Formula	Symmetry	Theory	Result
B2 rhodium aluminide	Pm-3m, cubic	PBE	D(E) averaged from about 0.2 eV below to about 0.2 eV above EF 0.279 states/eV per atom
CsInPb2F6	R3, rhombohedral	LAK	theoretical minimum direct band gap 3.698 eV